[hybrid DFT (HSE06)] LaRhPdGa2(100) surface (space group P4/nmm), 6.5-Å-thick slab: work function = 3.7 eV
[r2SCAN+rVV10] LiFeSn2O6(001) surface (space group C2/c), 5.5-Å-thick slab (remark: not the ground state; doubtful: the result may have an error that comes from the set-up or the analysis): largest spin moment on one atom = 3.862 μB
[rev-vdW-DF2] BaAu4Bi (space group F-43m), Pt_Au, 1 in every 16 substituted (remark: doubtful: it includes the strain energy of another functional's geometry): substitution energy = 0.3 eV
[DFT-PBEsol] CrPt4Cu3 (space group C2/m), Ni_Cu (next to 4 Cr and 8 Pt), 1 in every 12 substituted: lattice constant a = 5.443 Å, lattice constant b = 5.444 Å, lattice constant c = 7.693 Å, mean distance from the doped site to its 12 nearest neighbours = 2.646 Å, change in volume per atom = -0.335 %
[WC] Ti3SiO8 (space group Pm), Bi_Ti (site 3 of 3), 1 in every 6 substituted: net spin moment of the cell = 1 μB, largest spin moment on one atom = 0.174 μB
[hybrid DFT (HSE06)] BaSr2Zn (space group C2/m), neutral O interstitial, 32-atom cell: density of states within about 0.4 eV of the Fermi level = 0.801 states/eV per atom
[DFT (r2SCAN)] ordered Mg0.75Hg0.25Se (space group P-43m), S_Se, 1 in every 16 substituted: lattice constant a = 5.985 Å, mean distance from the doped site to its 4 nearest neighbours = 2.502 Å, change in volume per atom = -0.882 %
[r2SCAN+rVV10] IrAl3 (space group P63/mmc), Hg substituting for Al (3-fold site), 4.17% Hg: density of states within about 0.4 eV of the Fermi level = 0.170 states/eV per atom
[DFT (r2SCAN)] ordered Mg0.5Zn0.5O(010) surface (space group Pmc21), 11.2-Å-thick slab: electron affinity = 3.0 eV
[PBEsol+DMFT] Mn3Si (space group Pmmn): largest lasting moment of a d shell in the paramagnet = 1.087 μB, largest instantaneous moment of a d shell = 2.231 μB, mass enhancement of the quasiparticles = 2.186
[DFT-PBEsol] MgY2Au, (110) slab, thickness t ≈ 8 Å: density of states within about 0.2 eV of the Fermi level = 1.086 states/eV per atom
[Stillinger-Weber (force field)] CdHg2Zn2Se5 (space group R3m): elastic constant C44 = 19.51 GPa, Poisson's ratio (Hill average) = 0.316, longitudinal speed of sound in a polycrystal = 3.672 km/s, transverse speed of sound in a polycrystal = 1.904 km/s, elastic Debye temperature = 214.9 K
[DFT (r2SCAN)] B3N2P (space group C222), S substituting for N (site 3 of 3), 1 in 8: lattice constant a = 4.046 Å, lattice constant b = 12.07 Å, lattice constant c = 4.043 Å, mean distance from the doped site to its 4 nearest neighbours = 1.893 Å, change in volume per atom = 6.162 %
[DFT (r2SCAN)] Ba8CuGa2 (space group C2/m): shortest distance between two atoms = 3.373 Å
[DFT (r2SCAN)] SnPb2CdS4 (space group P4/mmm): density = 6.527 g/cm³, mean distance to the nearest neighbour = 2.908 Å, lattice constant a = 5.818 Å, lattice constant c = 5.816 Å, mean distance from Sn to its 6 nearest neighbours = 2.909 Å, mean distance from Pb to its 6 nearest neighbours = 2.909 Å
[rVV10] As2Se3 (space group C2/m), Re_As (6-fold site), 1 in every 12 substituted: net spin moment of the cell = 2 μB, largest spin moment on one atom = 1.216 μB
[DFT (r2SCAN)] Zr4C2SbAs (space group P-6m2): lattice constant a = 3.462 Å, lattice constant c = 13.30 Å
[hybrid DFT (HSE06)] LaNbPO(100) surface (space group P4/nmm), 6.0-Å-thick slab (remark: doubtful: it includes the strain energy of another functional's geometry): surface energy = 1.5 J/m²
[vdW-DF] IrPt4 (space group I4/m): density of states within about 0.4 eV of the Fermi level = 1.436 states/eV per atom
[r2SCAN+rVV10] Ta2Sn3Se10 (space group P-1), Bi substituting for Sn (site 1 of 2), 1 in 6: density of states within about 0.4 eV of the Fermi level = 0.248 states/eV per atom
[DFT (r2SCAN)] Sr3IrN3(0001) surface (space group P63/m), 13.1-Å-thick slab: mean distance to the nearest neighbour = 2.201 Å, distance between the film's outermost nuclei = 10.52 Å, shortest distance between two atoms = 1.853 Å
[DFT-PBEsol] ordered ScGa0.5Al0.5O3 (space group R-3): static permittivity = 16
[DFT (r2SCAN)] ScAuSnS2Se (space group Cmcm), As_Se, 1 in every 6 substituted: lattice constant a = 3.886 Å, lattice constant b = 13.97 Å, lattice constant c = 10.29 Å, mean distance from the doped site to its 4 nearest neighbours = 2.667 Å, change in volume per atom = -1.095 %
[DFT-PBEsol] Y2Pt6Al (space group C2/m), (001) surface, 18.0 Å film: surface energy = 1.1 J/m²
[DFT-PBEsol] LiCuHPS4 (space group P1): mean distance from Li to its 4 nearest neighbours = 2.405 Å
[DFT-PBEsol] Ti2HfIr2CoAl2 (space group P-4m2): density of states within about 0.4 eV of the Fermi level = 0.739 states/eV per atom
[hybrid DFT (HSE06)] Nb2CN(11-20) surface (space group P63/mmc), 7.8-Å-thick slab: density of states within about 0.2 eV of the Fermi level = 0.402 states/eV per atom
[PET-OMat-S (machine-learned potential)] Ag5Cu3 (space group Pmm2), Mn substituting for Cu (site 2 of 2), 1 in 12: substitution energy = 0.3 eV
[DFT (LDA)] Sc4ZrTaCo6 (space group I4/mmm): net moment = 0.1 μB per atom
[PBEsol+DMFT] tau-MnAl (space group P4/mmm), Nb substituting for Al, 25% Nb: largest lasting moment of a d shell in the paramagnet = 2.185 μB, largest instantaneous moment of a d shell = 2.778 μB
[DFT-PBEsol] AmOCl (space group P4/nmm), neutral Vac_O, 24-atom supercell: net spin moment of the cell = 50 μB, largest spin moment on one atom = 5.430 μB
[DFT-PBEsol] Hf2Zr2NbN5(010) surface (space group Imm2), 6.8-Å-thick slab: work function = 2.4 eV